Within HSE06 on r²SCAN geometries, an In atom (bonded to 5 O and 1 H; to 6 O without the defect; 1.95 Å from the defect) at an O vacancy holding two H (charge +2; as one H on metal and a hydroxyl; the missing O was bonded to 2 In and 1 Zn; nearest metals In at 2.1 Å, In at 2.1 Å, Zn at 2.6 Å, Zn at 3.6 Å and Zn at 3.6 Å) in low-density non-crystalline InGaZnO$_4$ (mass density 5.53 g/cm³) (remark: such values missed their lab check, which had only other elements; a learned potential made the glass) is found to have a QCC C_Q for In-115 of -115 MHz.